First-principles data

Crystal; Space group; System; Method; Remark; Result; measured
Th2N2Se; No. 139; -; r²SCAN; -; "mass per unit volume 9.206 g/cc; mean distance to the closest neighbouring atom 2.558 Å; lattice parameter a 4.020 Å; lattice constant c 12.75 Å; mean distance between the selenium site and the 22 closest atoms 3.764 Å"; Th2N2Se (Ce2O2S type, P-3m1): density 9.43 g/cm³ (X-ray density, X-ray diffraction)
ordered InGa0.5Al0.5O3; No. 8; +2.25% shear strain between [100] and [010]; GGA-PBEsol; doubtful: the differences between the cells may be largely numerical noise or rounding; hole eff. mass (directional harmonic avg.) 6.707 m_0; -
WTe2 (tungsten ditelluride); -; 2D form, +0.75% biaxial strain in its plane; GGA-PBEsol; -; "mean distance to the closest neighbouring atom 2.731 Å; vertical height h between the lowest and highest atoms 4.139 Å; minimum first-shell distance around W 2.692 Å; longest W bond length in the first coordination shell 2.839 Å"; -
GeBrI; -; 2D form, +1% biaxial strain in its plane; GGA-PBE; doubtful; conduction band minimum below the vacuum level 4.09 eV; -
ordered In0.5Sc0.5N; No. 115; +1% biaxial strain in the (001) plane; GGA-PBEsol; -; relative change in the (001) interplanar spacing -1.512 %; -
KCu2BN2; No. 139; -; PET-OMAD-S (machine-learned potential); -; "elastic stiffness coefficient c11 86.27 GPa; elastic stiffness coefficient c12 127.5 GPa; elastic stiffness coefficient c13 83.31 GPa; elastic stiffness coefficient c33 200.7 GPa; elastic stiffness coefficient c44 32.05 GPa"; -
ordered In0.5Ga0.5Se0.75Te0.125S0.125; No. 38; +1% uniaxial strain along [010]; GGA-PBE; -; "density of states N(E) averaged over approximately EF ± 0.4 eV 0.053 states/eV per atom; strain energy 0.192 meV per atom; σ (uniaxial, tension positive) 0.278 GPa"; -
ordered Mg0.2Zn0.8O; No. 44; +1.2% uniaxial strain along [010]; GGA-PBEsol; -; V/N 11.9 Å³ per atom; -
Fe-Ga-Bi compound Fe3GaBi; No. 166; -0.8% biaxial strain in the (0001) plane; GGA-PBE; -; V/N 15.3 Å³ per atom; -
CrFeAl12; Amm2; -; GGA-PBE; -; magnetization M 0.00 μ_B/atom; -
strontium magnesium selenide (SrMgSe2); No. 166; -; GGA-PBE; -; average electron effective mass 0.17 m_0; -
ordered SrTi0.5Zr0.5S3; No. 123; -; GGA-PBE; doubtful: it includes the strain energy of another functional's geometry; E_f -1.57 eV per atom; -